First-principles data

Formula	Symmetry	Case	Method	Remark	Volume [Å³ per atom]
In2Al5As4Sb3	R3m	-	MACE-MPA-0 (machine-learned potential)	-	27.5
B2 TiCo	Pm-3m	+1% biaxial strain in the (110) plane	DFT-LDA	doubtful	12.3
MoSnS2Te2	C2	-	hybrid DFT (HSE06)	-	41.3
Ni3Sn-type lanthanum trialuminide	-	-	PET-MAD-S 1.6 (machine-learned potential)	-	22.5